compound  case  method  remark  result
In2O3 in the amorphous phase  O atom (bonded to 3 In; 1.84 Å from the defect) at interstitial H (charge +1; as a hydroxyl; nearest metals In at 2.7 Å, In at 2.7 Å, In at 2.8 Å, In at 3.1 Å and In at 3.3 Å)  LAK on r2SCAN geometries  such values missed their lab check; a learned potential made the glass; includes a lasting rearrangement of the glass  nuclear quadrupole coupling constant C_Q of ¹⁷O -3.86 MHz
amorphous InGaZnO4 (cooled at 3 K/ps)  O atom (bonded to 1 In, 1 Ga and 1 Zn; 3.42 Å from the defect) at interstitial H (charge -1; as a hydroxyl; nearest metals Ga at 2.3 Å, Zn at 2.5 Å, Zn at 2.6 Å, In at 3.0 Å and Zn at 3.1 Å)  r²SCAN  such values missed their lab check; a learned potential made the glass; it may ionize in a larger cell; metals trap two of the electrons, and in HSE06 such forms are almost never as stable as charge +1  nuclear quadrupole coupling constant C_Q of ¹⁷O 4.54 MHz; EFG tensor asymmetry 0.67